DFT results

formula  space group  case  theory  cleaving energy [J m-2]
BiSbSTe$_2$  R3m  atomically thin sheet, 1 monolayer  PBE+D3(BJ)  0.47